DFT results

Calculations on a neutral As antisite on the Ga site (As_Ga) (next to 2 As and 2 P) in Ga3PAs2 [#20] (24-atom cell, μi = μi(pure element)) with DFT-r2SCAN yield a formation enthalpy of 2.63 eV.
With DFT-HSE06, we obtain for a neutral Zn-on-Hg antisite in HgZn2S2Se [R3m] (24-atom cell, from the pure elements) (remark: doubtful: it includes the strain energy of another functional's geometry) a formation enthalpy of -1.49 eV.
Calculations on a neutral Mg monovacancy (V_Mg) in Ba-Mg-Ag compound BaMgAg [#129] (24-atom cell, μi = μi(pure element)) with DFT-PBEsol yield a formation enthalpy of 1.00 eV.
Calculations on neutral C at an interstitial site (C_i) in La3N2S [#164] (24-atom cell, μi = μi(pure element)) with SCAN+rVV10 (remark: doubtful: it includes the strain energy of another functional's geometry) yield a formation enthalpy of 0.84 eV.